DFT results

## α-cristobalite SiO$_{2}$(101) with 4.9 single Si-OH groups per nm², reaction O-InMe2* + H2O → O-InMe(OH)* + CH4 (co-reactant's ligand exchange; following O-H* + InMe3 → O-InMe2* + CH4; the grafted In is bonded to one O and one OH of the surface), lateral cell area of 1.63 nm²
rev-vdW-DF2//r2SCAN+rVV10 results
remark: r2SCAN+rVV10 missed its lab check on barriers
E$_{a}$ (relative to the adsorbed state): 1.15 eV
ΔE$_{TS}$ with reactants at infinite separation as reference: 0.45 eV
reverse activation barrier measured from the adsorbed final state: 1.49 eV

## tetragonal Al$_{4}$Ca intermetallic (space group I4/mmm, no. 139), (110) surface orientation, [1-10] transport direction, no grain boundaries, purely diffuse surface scattering
r2SCAN + a Boltzmann size-effect model results
remark: not checked against measurements; its bulk resistivity comes from a calculation that missed its lab check
electrical resistivity at T = 295 K for a square cross-section interconnect line with 5 nm width: 45.3 uOhm cm
electrical resistivity at T = 295 K for a square cross-section interconnect line with 10 nm width: 31.3 uOhm cm
electrical resistivity at T = 295 K for a square cross-section interconnect line with 20 nm width: 24.3 uOhm cm

## the gas-phase dissociation CH3CCl3⁻ (in loosely held pieces) → CH3CCl2 + Cl⁻, parent molecule: 1,1,1-trichloroethane
ωB97M-V//ωB97X-D3(BJ) results
remark: not checked against measurements
0 K dissociation energy: 0.41 eV

## 4H-SiC (space group P63mc), Co on Si's site, 4H polytype, charge -1, spin 2, on the hexagonal site of Si, about Cs symmetry, nucleus: Si with 4 C at 1.85 to 1.90 Å, 3.07 Å from the atom with the most spin, mean of 3 alike
DD-PBE0 on HSE06 geometries results
remark: the ground state is unsure
Voronoi atomic spin population ρ: 0.025 electrons